Formula	Space group	Functional	Surface energy [J/m²]
Lu2MoO6(100) surface	C2/c, no. 15	r²SCAN	1.03
Rb2S4Zn3(123) surface	Ibam, no. 72	r²SCAN	0.35
AlTa3(210) surface	Pm-3n, no. 223	r²SCAN	2.40
Ge3W5(001) surface	I4/mcm, no. 140	r²SCAN	1.66